Calculated properties

BP (P63/mmc) was studied in GFN1-xTB (tight binding), where its theoretical bandgap equals 0.82 eV. Experimentally, BP (F-43m) has a band gap of 2.0 eV (298 K).